Calculated properties

Compound & Space group & Functional & Density of states N(E) averaged over approximately EF ± 0.2 eV [states/eV per atom] \\
\hline
tetragonal ordered Si2.5Ge0.5C2 & I-4m2 & hybrid DFT (HSE06) & 0.123 \\